Pd2NiAu in R-3m, (11-20) surface, 6.9 Å film by DFT-PBEsol → net magnetization 0.32 μB/atom
NpTe in Fm-3m, (110) surface, 12.9 Å film by DFT-PBEsol (remark: doubtful) → net magnetization 2.32 μB/atom
MnAl₆Si₂(10-10) in P-62m, 5.9 Å film by BEEF-vdW → net magnetization 0.15 μB/atom
MgV₂Cl₆ in C2/m by DFT (LDA) (remark: not the ground state) → net magnetization 0.67 μB/atom
Ti₃Cr₂N₅ in Immm by DFT-PBEsol → net magnetization 0.41 μB/atom
Ta2Mn in I4/mmm, (001) surface, 4.8 Å film by HSE03 → net magnetization 0.24 μB/atom
CrCoB in Fmmm by HSE12 → net magnetization 0.70 μB/atom
Fe4Co3 in R-3m, (10-11) surface, 10.1 Å film by DFT-HSE06 → net magnetization 2.56 μB/atom
Ni in R-3m by DFT-PBEsol → net magnetization 0.64 μB/atom; vs experimental value: Ni (fcc, Fm-3m): saturation moment per atom = 0.6 μB
Ru2Ir3Co2 in C2/m, (100) surface, 4.3 Å film by r²SCAN+rVV10 → net magnetization 0.85 μB/atom
CaPuO₄(11-20) in R-3m, 3.8 Å film by DFT-HSE06 → net magnetization 0.33 μB/atom
PrRh₂Si₂ in I4/mmm by DFT-HSE06 → net magnetization 0.43 μB/atom